Q: What does harmonic transition-state theory on r2SCAN+rVV10//rev-vdW-DF2 give for the bond-breaking step CH3CH2OH* → CH2CH2OH* + H* on oxygen-precovered molybdenum (110), 10.7 O nm⁻² (A = 1.12 nm²) (remark: the same calculation in rev-vdW-DF2 missed its lab check on clean surfaces' barriers; the layer has a lower arrangement that the search missed; the layer rearranges into a higher form than its reference, and a lower one may exist; any barrier to entering the layer is left out)?
A: The log10 of the reaction probability per collision from the gas (300 °C, if the layer doesn't block it) is -1.9.

Task: estimate the harmonic transition-state theory on rev-vdW-DF2 result for Rh(CH2CHCH2)3* → Rh(CH2CHCH2)2(CH2CHCH)* + H* on Rh(211) already carrying 7.9 × 10¹⁴ NH/cm² (A = 1.78 nm²) (remark: this method missed its lab check on clean surfaces' barriers; the layer rearranges into a higher form than its reference, and a lower one may exist; the barrier may be too low, as DFT didn't follow the whole path; may be too fast, as any rise to the separated fragments isn't counted).
Answer: log10 of the reaction probability per collision from the gas (300 °C, if the layer doesn't block it) -0.4

Task: estimate the harmonic transition-state theory on RPBE//rev-vdW-DF2 result for the breakup of surface-bound HCOOH into adsorbed HCO and OH fragments on the (10-15) face of ruthenium already carrying 8.9 CO per square nanometer (A = 1.35 nm²) (remark: the barrier may be too high, as the path starts above the reactants' lowest state; the layer rearranges into a higher form than its reference, and a lower one may exist; the search may have missed a lower arrangement of the layer; any barrier to entering the layer is left out).
Answer: log10 of the reaction probability per collision from the gas (300 °C, if the layer doesn't block it) -21.4